AlGa₂B₃P₆ [Cm, No. 8] by LDA → hole mass (harmonic mean over directions) 0.287 m_e
Ba₄TeSe₃ [Pm-3m, No. 221] by PBE+D4 → hole mass (harmonic mean over directions) 0.432 m_e, shear modulus (Hill average) 20.72 GPa, Young's modulus (Hill average) 52.17 GPa, highest zone-centre vibration of the computed cell 132.9 cm⁻¹, energy of mixing from BaTe and BaSe in the Fm-3m structure 36.32 meV/atom, Poisson's ratio (Hill average) 0.259